Calculated properties

surface dissociation step AlH(CH3)2Cl* + * → AlH(CH3)2* + Cl* on Al/Co-terminated CoAl(110) by harmonic transition-state theory on optB88-vdW//rev-vdW-DF2 (remark: the same calculation in rev-vdW-DF2 missed its lab check on barriers; no saddle, as the path falls straight to the products; further bonds break past the saddle) => decadic logarithm of the forward rate coefficient in s⁻¹ at 200 °C 12.9, decadic logarithm of the forward rate coefficient in s⁻¹ at 300 °C 12.8, decadic logarithm of the forward rate coefficient in s⁻¹ at 400 °C 12.7, log10(k_rev/s⁻¹) at 300 °C, per site at unit coverages 8.6
substitutional S on Si sites at the MoSi2(110)/TaN(0001) interface (tetragonal MoSi2, N-terminated WC-type TaN), solute at the most compressed of the Si sites, 0.71 nm² of interface per solute, matching 4:9 surface unit cells, rotated 0.1°, TaN at 2.8% and 2.5% strain by r²SCAN (remark: not checked against measurements; an idealized interface, with no sites tried inside the TaN; the solute relaxes over 1 Å off that site) => solute segregation energy, referenced to a substitutional site in bulk MoSi2 (negative values favour segregation) 0.11 eV
gaseous FeOCl⁺, quintet, cation of: chlorooxoiron by ωB97X-D3(BJ) => harmonic normal-mode frequency no. 1 of 3 counted from the lowest 208 cm^-1, harmonic normal-mode frequency no. 2 of 3 counted from the lowest 525 cm^-1, harmonic normal-mode frequency no. 3 of 3 counted from the lowest 986 cm^-1
reaction C10H17N2O8⁺(aq) ⇌ C10H16N2O8(aq) + H⁺(aq), ligand, in any protonation state: ethylenediaminetetraacetate by r2SCAN-D4/SMD//B3LYP-D4 with no outer waters and a literature proton hydration energy (remark: the same calculation in ωB97M-V/SMD missed its lab check; the method's mean absolute error on like measurements is 3.4 log units) => acid dissociation constant (pKa) at 25 °C 1.1